Simulation summary

At the TM level, CoNiPd2 (P-6m2) shows a density of states N(E) averaged over approximately EF ± 0.2 eV of 1.263 states/eV per atom, a spin polarisation of the electronic states near the Fermi level of -76.37 % and a largest on-site spin moment of 1.999 μ_B. At the DFT-PBEsol level, the Fe-Pt compound Fe7Pt (Pmmm) (on the lattice of Fe7Ni) shows a density of states N(E) averaged over approximately EF ± 0.2 eV of 1.081 states/eV per atom, a spin polarisation of the electronic states near the Fermi level of 5.71 %, a Voigt–Reuss–Hill shear modulus of 100.9 GPa, a VRH Young's modulus of 267.5 GPa, a largest on-site spin moment of 2.544 μ_B and a Poisson's ratio (Voigt–Reuss–Hill average) of 0.326.